Computed values

Si6CGe5 (C2) by DFT (r2SCAN) → computed max. energy gap near E_F 0.394 eV, computed E_LUMO − E_HOMO 0.394 eV
Pd2AuCu2, (001) thin film, about 9 Å thick ({110} on the underlying tetragonal axes), with Ni for the outermost Pd by DFT-PBEsol → mean nearest-neighbour distance 2.443 Å, thickness t measured between outermost atomic centres 6.887 Å, distance from a substituted site to the nearest host atom in the film 2.328 Å
CrMn2Co (P4/mmm), (110) surface plane, 8.1 Å film by MACE-MPA-0 (machine-learned potential) → surface energy per unit area 2.16 J m⁻²
V5Pt4Ni (P4/mmm) by PET-OMat-S (machine-learned potential) → volume 13.9 Å³/atom
TiNb7 (I4/mmm), W_Nb (site 1 of 3), 1 in 28 by PET-MAD-S 1.6 (machine-learned potential) → energy of substitution -0.11 eV
Ti3Nb2C4 (C2/m), (001) surface plane, 13.1 Å film by HISS → computed E_gap 0.00 eV
U2Ir2Sn (P4/mbm) by PBEsol+SOC (remark: doubtful) → computed E_gap 0.00 eV
CsAcSSe (R3m), (11-20) surface, 8.9 Å film by hybrid DFT (HSE06) → ionization potential (IP) 4.64 eV